Simulation summary

The (010) face of orthorhombic MnNiP (Pnma) (thickness t = 5.2 Å) was studied in PBE, where its avg. NN distance rNN equals 2.267 Å, its film thickness measured between the outermost atomic centers equals 3.696 Å and its minimum nearest-neighbour distance equals 2.175 Å.
An isolated sheet of rhombohedral ZnGeBr6 (R3) (N = 3 layers) was studied in PBEsol+D3, where its calculated VBM–CBM gap equals 1.20 eV.
Within PBE, the (110) face of cubic Nb (Im-3m) (thickness t = 18.7 Å) is found to have a density of states N(E) averaged over approximately EF ± 0.2 eV of 1.423 states/eV per atom.
Within PBEsol, Pd substituting for Ag (site 2 of 3) in AuAg5 (P-3m1) (1 in 20) (remark: doubtful) is found to have a density of states N(E) averaged over approximately EF ± 0.4 eV of 0.261 states/eV per atom.
Within r2SCAN, a S atom occupying an As lattice site (S_{As}) in rhombohedral Sb3AsSe3 (R3m) (1 of 4 replaced) is found to have a total spin magnetic moment of the cell of 0.999 Bohr magnetons and a largest local magnetic moment (spin contribution) of 0.138 Bohr magnetons.
Within SevenNet-l3i5 (machine-learned potential), Si3GeN4O2 (P1) is found to have a V/N of 12.6 Å³ per atom.
Within PBEsol, orthorhombic SiO2 (Pna2_1) is found to have an a of 5.090 Å, a cell length b of 7.036 Å, a lattice parameter c of 5.038 Å, a crystallographic density Dx of 2.212 g/cc, an avg. NN distance rNN of 1.620 Å and a minimum nearest-neighbour distance of 1.620 Å. When SiO2 (phase not stated) is measured, the density is 2.65 g/cm³ (crystalline).
tetragonal TiCoNiSi6 (I4mm) was studied in LDA, where its a equals 3.602 Å, its lattice parameter c equals 18.84 Å, its crystallographic density Dx equals 4.537 g/cc, its avg. NN distance rNN equals 2.318 Å and its minimum nearest-neighbour distance equals 2.239 Å.